First-principles data

Crystal  Symmetry  experiment  Functional  Result
Li2BeF4  Pnma  -  r2SCAN+rVV10  net magnetic moment 0.00 μB per atom
LuAgCdSe3  Imm2  -  r2SCAN+rVV10  computed band gap 0.86 eV
Li2SbAs  P21/c  -  r2SCAN  electronic permittivity 14.28; lowest optical vibration at Γ 41 cm⁻¹; highest vibration at Γ, with the longitudinal shift 361 cm⁻¹
In$_3$Te$_4$Cl  Cm  -  r2SCAN+rVV10  lowest optical vibration at Γ 25 cm⁻¹; highest vibration at Γ, with the longitudinal shift 331 cm⁻¹
AlICl6  C2  AlICl6 (monoclinic): density = 2.64 g/cm³ (single crystal, X-ray density, single-crystal X-ray diffraction)  rev-vdW-DF2  density 2.42 g/cm³; energy above competing phases 45 meV/atom
NH$_4$I  P4/nmm  -  r2SCAN+D4  net magnetic moment 0.00 μB per atom
LiZr$_2$RhIn$_2$  P4/mmm  -  r2SCAN  net magnetic moment 0.11 μB per atom
rock salt cesium chloride  Fm$\bar{3}$m  CsCl (Pm-3m): formation enthalpy = -443.04 kJ/mol (298 K)  r2SCAN  formation energy -2.24 eV per atom
calcium silicofluoride  R3m, #160  CaSiF6 (tetragonal): formation enthalpy = -2824 kJ/mol (298.15 K)  r2SCAN  formation energy -3.67 eV per atom
Ge$_2$TeO$_6$  P$\bar{3}$1m  -  HSE06  formation energy -1.32 eV per atom
RbLiHfSe$_3$  Cmcm  -  r2SCAN+rVV10  mean mass of the heavier carrier 0.54 mₑ
NASICON-type NaTi$_2$(AsO$_4$)$_3$  -  -  r2SCAN with independent particles and HSE06's gap, at long wavelengths  long-wave birefringence by independent particles 0.001; long-wave refractive index by independent particles 1.83
BiIn$_3$O$_6$  R3  -  r2SCAN  net magnetic moment 0.00 μB per atom
TlAgTe  F$\bar{4}$3m  -  HSE06  computed least direct gap 1.00 eV
Cs$_2$NiBi$_2$  Cmcm  -  r2SCAN+rVV10  formation energy -0.34 eV per atom
NaCuO  I4/mmm  -  r2SCAN  electronic permittivity 4.40
ZnIn2Se4  Amm2  ZnIn2Se4 (defect chalcopyrite, I-4): density = 5.44 g/cm³  optB86b-vdW  density 5.30 g/cm³; energy above competing phases 35 meV/atom
Be2Al2S5  C2  -  r2SCAN  density 2.35 g/cm³; energy above competing phases 29 meV/atom; cohesive energy 4.50 eV/atom
CsSrAsS$_4$  Pnma  -  r2SCAN+rVV10  net magnetic moment 0.00 μB per atom
NiFeF$_6$  P$\bar{1}$  -  r2SCAN+U  net magnetic moment 0.00 μB per atom
Nb2CS2  R-3m  -  r2SCAN  net magnetic moment 0.00 μB per atom
ScOI (scandium oxyiodide)  Pmmn  -  r2SCAN, of the electrons alone  birefringence 0.354; refractive index 2.122
ZnGaSnP$_3$  Cc  -  HSE06  volume 22.0 Å³ per atom
RbAgO  I4/mmm  -  r2SCAN  electronic permittivity 3.56; lowest optical vibration at Γ 40 cm⁻¹; highest vibration at Γ, with the longitudinal shift 542 cm⁻¹
Sm2Ti2O7  P21  -  r2SCAN  electronic permittivity 5.04; lowest optical vibration at Γ 63 cm⁻¹; highest vibration at Γ, with the longitudinal shift 849 cm⁻¹; mean frequency of the polar vibrations 155 cm⁻¹
Rb$_2$ZrS$_4$  Pbca  -  r2SCAN+rVV10  lowest optical vibration 23 cm⁻¹; highest vibration at Γ, with the longitudinal shift 494 cm⁻¹
Sr$_3$Pb$_5$TeBr$_{14}$  Cm  -  HSE06+D3  net magnetic moment 0.00 μB per atom
Mn$_2$AgAu  I4/mmm  -  r2SCAN  root-mean-square Fermi velocity 7.07 10⁵ m/s
BaLaNb$_2$O$_6$  Fm$\bar{3}$m  -  r2SCAN  root-mean-square Fermi velocity 5.48 10⁵ m/s
BaCdSbCl  P4/nmm  -  r2SCAN  formation energy -1.52 eV per atom
HfZr$_4$C$_5$  I4/m  -  PBEsol, quasi-harmonic to first order  mean linear thermal expansion at 300 K by PBEsol 5.6 10⁻⁶/K; mean linear thermal expansion from 300 to 1000 K by PBEsol 6.7 10⁻⁶/K; mean Grüneisen parameter at 300 K by PBEsol 1.56; thermal pressure coefficient at 300 K by PBEsol 3.91 MPa/K
La$_2$O$_2$Se (lanthanum oxyselenide)  P$\bar{3}$m1  -  r2SCAN+rVV10  density 6.28 g/cm³; energy above competing phases -113 meV/atom; cohesive energy 6.80 eV/atom